We ran ωB97X-D3(BJ) on the gas-phase formation of CrO2(HCOO)Cl and HCl from CrO2Cl2 and HCOOH by protonolysis and found that its new Cr–O bond length in the first product is 1.78 Å, its Cr-O Mayer BO (bond formed, product 1) is 0.89, its charge on Cr in the first product from Hirshfeld population analysis is 0.77 e, its new H–Cl bond length in the second product is 1.28 Å and its Mayer bond order (MBO) of the newly formed H–Cl bond in the second product is 0.99.
We ran rev-vdW-DF2 on cyclo[CH(SiH3)CHCHCHCH] adsorbed on Si/Ti-terminated C54-TiSi2(131) (axes a < b < c) and found that its largest C-C bond length inside the adsorbate is 1.56 Å.
We ran LAK on r²SCAN geometries on a Zn atom (neighbours O at 1.94, 1.94, 1.98 and 2.15 Å; H at 1.87 Å; nearest metal Ga at 2.98 Å; 1.87 Å from the defect) at interstitial H (charge 0; as H on metal; nearest metals Zn at 1.8 Å, Zn at 1.9 Å, Zn at 3.0 Å, Ga at 3.2 Å and Zn at 3.3 Å) in amorphous Ga-Zn mixed oxide with a molar Ga-to-Zn ratio of 1:1 (remark: a learned potential made the glass; the structure isn't a minimum in HSE06; the isotropic part lacks core polarization; this form is never the stable one in HSE06) and found that its isotropic ⁶⁷Zn hyperfine coupling constant is -45.8 MHz, its smallest-magnitude principal value of the ⁶⁷Zn hyperfine tensor is -31.3 MHz, its principal ⁶⁷Zn hyperfine coupling constant of intermediate magnitude is -44.6 MHz and its largest-magnitude principal value of the ⁶⁷Zn hyperfine tensor is -61.6 MHz.
We ran DFT-PBEsol on Si-doped rutile TiO2 (1 Si replacing Ti in 8 formula units) ((110) film coherently strained to MoO2, space group Cm, axes of the ideal rutile cell with a ≤ b) (remark: not checked against measurements; for one orientation of the dopants; the cell is polar, so this may be a frozen ferroelectric's response; undoped rutile TiO2 comes out much too soft; includes local shifts around the defects) and found that its ionic polarization P_ion (nominal charges) is 2.5 μC cm⁻².